First-principles data

1L-Ga2S3 (α-In2Se3 type), at +4% biaxial strain, uniform polarization reversal at fixed lattice, starting with the fourfold metal below and sixfold above, s is the path length over all atoms
functional: r2SCAN+rVV10
remark: not checked against measurements
energy relative to the start at s = 2.22 Å: 9.8 meV per 5-atom cell